Calculations on a Zn atom (bonded to 4 O; 3.05 Å from the defect) at an O vacancy holding one H (charge -1; as H on metal; the missing O was bonded to 2 In and 1 Zn; nearest metals In at 2.0 Å, In at 2.1 Å, Zn at 2.4 Å, Ga at 2.8 Å and Ga at 2.9 Å) in InGaZnO4 (amorphous) with HSE06 on r²SCAN geometries (remark: such values missed their lab check; a learned potential made the glass; metals trap two of the electrons, and in HSE06 such forms are almost never as stable as charge +1) yield a C_Q(⁶⁷Zn) of 20.5 MHz.